Calculated properties

Q: What does r2SCAN+rVV10 give for AgLi4Cl5 (space group #166)?
A: The volumetric mass density is 3.00 g/cm³, the E_hull (compound itself excluded from the hull) is 11 meV/atom and the cohesive energy Ec is 3.45 eV/atom.

Q: What does DFT (r2SCAN) give for platinous oxide (space group #131)?
A: The volumetric mass density is 13.61 g/cm³, the E_hull (compound itself excluded from the hull) is 106 meV/atom, the cohesive energy Ec is 4.66 eV/atom and the DOS at EF is 0.12 per eV per atom.
As measured, it has a density of 14.1 g/cm³ (tetragonal, 298 K).

Q: What does vdW-DF-cx give for InY2Te6 (space group #139)?
A: The volumetric mass density is 6.36 g/cm³, the E_hull (compound itself excluded from the hull) is 77 meV/atom and the DOS at EF is 0.18 per eV per atom.

Q: What does r2SCAN+rVV10 give for zinc(II) chloride (space group #166)?
A: The volumetric mass density is 3.60 g/cm³, the E_hull (compound itself excluded from the hull) is 16 meV/atom and the cohesive energy Ec is 2.84 eV/atom.
In experiments on ZnCl2 (phase not stated), the density is 2.9 g/cm³ (298 K) and the cohesive energy is 188.6 kcal/mol.

Task: estimate the DFT (r2SCAN) result for Mn3GeS4 (space group #221).
Answer: volumetric mass density 4.28 g/cm³, E_hull (compound itself excluded from the hull) 82 meV/atom and cohesive energy Ec 4.01 eV/atom

Task: estimate the r2SCAN+rVV10 result for niobium oxide trichloride (space group #113).
Answer: volumetric mass density 3.14 g/cm³, E_hull (compound itself excluded from the hull) -20 meV/atom and cohesive energy Ec 4.69 eV/atom
In the lab, NbOCl3 (P42/mnm) shows a density of 3.05 g/cm³.

Task: estimate the DFT (r2SCAN) result for TaNa2SbO6 (space group #14).
Answer: volumetric mass density 6.41 g/cm³, E_hull (compound itself excluded from the hull) 11 meV/atom and cohesive energy Ec 5.30 eV/atom

Task: estimate the r2SCAN+D4 result for Cd2OF2 (space group #115).
Answer: volumetric mass density 6.44 g/cm³ and E_hull (compound itself excluded from the hull) 152 meV/atom